DFT results

Task: estimate the r2SCAN result for the Σ73 (11 -3 4)[11-2] symmetric tilt grain boundary in bcc W (remark: not checked against measurements).
Answer: work of separation relative to the crystal's relaxed free surfaces 5.27 J/m2 and work of separation of the perfect crystal along the grain boundary planes 8.03 J/m2